First-principles data

rev-vdW-DF2 gives chalcopyrite TlCuSe2 a formation energy per atom of -0.19 eV/atom. In experiments on it, the formation enthalpy is -97.91 kJ/mol (298 K, EMF).